At the HSE06 level, a substitutional Nb impurity at the Hf site in zircon-type HfSiO4 (remark: this method missed its lab check on levels) shows an emission linewidth at room temperature for hole capture by the 0 charge state of 0.70 eV.

According to r2SCAN with half a core hole, an O atom (neighbours Zn at 1.95 Å (which has 3 O), Zn at 1.98 Å (4 O), In at 2.09 Å (5 O), In at 2.13 Å (6 O); 2.78 Å from the defect) at an O vacancy (charge 0; the missing O was bonded to 2 In and 2 Zn; nearest metals Zn at 1.6 Å, In at 2.0 Å, Zn at 2.2 Å, In at 2.6 Å and Zn at 2.7 Å) in amorphous In-Zn oxide (In:Zn = 1:3) (remark: such values missed their lab check; a learned potential made the glass; it may ionize in a larger cell) has an E_onset(with defect) − E_onset(without defect) for the same atom's O K-edge absorption of -0.77 eV and an E_centroid(with defect) − E_centroid(without defect) for the same atom's O K-edge absorption of -0.15 eV.

According to HSE06, a substitutional Cr impurity at the Si site in beta-Si3N4 (remark: this method missed its lab check) has a most positive stable charge state of 1 e and a lowest stable defect charge state of -2 e.

At the transition-state theory on rev-vdW-DF2//r2SCAN+rVV10 level, the reaction Si-H* + BuSH → Si-SBu* + H2 (BuSH = butanethiol) on H-terminated Si(110) (one H per top-layer Si atom) (1.25 nm² surface unit cell, gas-phase pressure of 10 Pa) (remark: this method missed its lab check on sticking probabilities; with estimated vibrations) shows an Arrhenius parameter E_a for the rate constant from the adsorbed state at 250 °C of 1.61 eV, a log10[k(250 °C)/s⁻¹] for the adsorbed precursor state reacting of -3.7, a log10 of the reverse rate constant in s⁻¹ at 250 °C of -6.4 and a log10 of the reaction probability per impingement at T = 250 °C of -17.4.

At the ωB97X-D3(BJ) level, the transition state for HfCl4 + Si(OH)(OSiH3)3 → Hf(OH)Cl3 + SiCl(OSiH3)3 in the gas phase (singlet path; second reactant: a molecular model of a lone silanol; surface modeled: silica) (remark: another of the model's groups binds in the highest saddle, which may lie too low) shows an imaginary frequency magnitude of 280 cm-1, a length of the additional Hf-O bond between the two reactants of 2.25 Å, a Mayer bond order of the additional Hf–O bond between the two reactants of 0.38 and a net Hirshfeld charge on the first reactant moiety of 0.00 e.

At the r2SCAN+rVV10 level, an N atom (bonded to O, and to 2 Si and Ti of the surface) of intact adsorbed NO on pristine (001) facet of C54-type TiSi2 (adsorbate coverage of 0.64 per nm²) (remark: the thin slab distorts; the surface is metastable, as it has a lower form; at best metastable, as a reacted form is lower) shows a bond length d(N-O) of 1.39 Å, a min. N-Si bond length (to surface) of 1.87 Å, a maximum bond length r_max(N–Si_surf) of 1.88 Å, a distance from adsorbate N to the bonded surface Ti atom of 2.09 Å and a height h above the top non-H atom of the adsorbate-free slab of 1.0 Å.

At the r2SCAN level, interstitial O in amorphous In-Ga-Zn oxide (In:Ga:Zn = 1:4:1) (at a site where it rests at charge 0 as a peroxide ion, with O bonded to Ga at 1.96 Å, In at 2.28 Å, and O bonded to Ga at 1.97 Å, Ga at 2.11 Å) (remark: a learned potential made the glass; not checked against measurements, and a related check on crystals missed; the RPA puts such levels lower in energy; one site in one model) shows a (2−/0) level's depth below the conduction band minimum of 0.83 eV.

According to r2SCAN on r2SCAN+rVV10 geometries, the reaction Si-CH3 + NH3 → Si-NH2 + CH4 of one molecule with one Si-CH3 bond in hydrogenated a-SiCN containing 39 atom % H (Si36N22C28H54 supercell) (one bond selected for low E_TS, r = 1.86 Å, θ(Si–C–X) = 110°/111°/112°, nearest neighbors of attacked Si: 2 N and 2 C, of leaving C: 3 H and 1 Si) (remark: the same calculation in r2SCAN+rVV10 missed its lab check on reaction energies; the glass is a bond-switching model) has a ΔE_r (free gas + empty glass → reacted glass + free gaseous byproduct, < 0 if favorable) of -0.73 eV.

According to r2SCAN+rVV10, the Ta(110)/wz-GaN(0001)/Ta(110) heterostructure under short-circuit conditions (8 cation planes thick, bcc Ta strained to fit the film, single domain, planes counted from the interface that the polarization points away from) (remark: not checked against measurements; an interface reacted) has a N(E_F) in cation plane 1 of 0.071 per eV per cation, a N(E_F) in cation plane 2 of 0.0076 per eV per cation, a N(E_F) in cation plane 3 of 0.0016 per eV per cation, a N(E_F) in cation plane 4 of 0.00055 per eV per cation, a N(E_F) in cation plane 5 of 0.00093 per eV per cation and a N(E_F) in cation plane 6 of 0.0055 per eV per cation.

According to DD-PBE0, one excess H2O in molecular or dissociated (2 OH) form in a-InGaZnO4 with its density lowered to 5.24 g/cm³ (Fermi level at the conduction band minimum, against water vapour) (remark: a learned potential made the glass; not checked against measurements, and a related check on crystals missed; without dispersion) has a standard deviation over sites beside voids of the formation energy (charge 0, as two hydroxyls) of 0.21 eV and a standard deviation over sites beside voids of the formation energy (charge 0, as a whole molecule) of 0.23 eV.

According to HSE06 + a hydrogenic model with r2SCAN's band mass, interstitial Na in MgO (Fm-3m) (remark: a lower state may be missing; the host's gap may be too narrow; this method missed its lab check) has a (0/+) level relative to the valence band maximum of 6.49 eV and a (0/+) level's depth below the conduction band minimum of 0.05 eV.

According to ωB97M-V//ωB97X-D3(BJ), the gas-phase insertion SiHCl3 + SiH2 → SiH3SiCl3 has an Eckart tunneling correction factor for the highest transition state at 100 °C of 1, an Eckart tunneling correction factor for the highest transition state at 200 °C of 1, an Eckart tunneling correction factor for the highest transition state at 300 °C of 1 and an Eckart tunneling correction factor for the highest transition state at 400 °C of 1.

At the r2SCAN+rVV10 level, tricarbonyl(1,3-cyclohexadiene)ruthenium adsorbed on amorphous SiO2 with 2.1 OSiMe3 and 2.1 OH per nm² (molecular adsorbate, areal density 0.69 nm⁻²) (remark: one small patch, and a learned potential made the glass; the surface is metastable, as it has a lower form) shows a sum of the net atomic Bader charges over the adsorbate of -0.02 e and a shift in the local vacuum level above the surface upon adsorption of 0.32 eV.

At the B2GP-PLYP-D3(BJ)//ωB97X-D3(BJ) level, the gas-phase dissociation Ni(NMe2)2 → Ni(NMe2) + NMe2 (remark: not checked against measurements; a ground state's spin is unsure; spin-contaminated; an electronic state is unsure) shows a 0 K bond dissociation energy of 3.30 eV.

According to r2SCAN, an O atom (bonded to 3 In and 1 Zn; 3.26 Å from the defect) at an O vacancy (charge 0; the missing O was bonded to 3 In and 1 Zn; nearest metals Zn at 1.7 Å, In at 2.1 Å, In at 2.1 Å, In at 2.6 Å and In at 3.5 Å) in amorphous In-Ga-Zn oxide (In:Ga:Zn = 2:1:1) (remark: not checked against measurements; a learned potential made the glass; with the core hole its sign may differ) has an O 1s binding energy shift in the initial-state approximation, relative to the O mean in the pristine film of -0.02 eV and a defect-induced initial-state shift in the O 1s binding energy of the same atom of 0.01 eV.

According to RPBE at r2SCAN's lattice, a defect pair of a C monovacancy and a substitutional P impurity at the Si site in 3C-SiC (F-43m, no. 216) (3C polytype, charge +2, C3v symmetry) has an average P–C bond length over 3 bonds to the defect P of 1.830 Å.